Formula & Symmetry & Functional & Result \\
\hline
Sc$_3$Ag$_3$TeSe$_5$ & P31m & GGA-PBEsol & transverse speed of sound in a polycrystal 1.952 km/s; elastic Debye temperature 234.8 K \\
ScAl$_2$ & P6/mmm & GGA-PBEsol & density of states within about 0.2 eV of the Fermi level 0.382 states/eV per atom; mean Fermi velocity 5.441 10⁵ m/s \\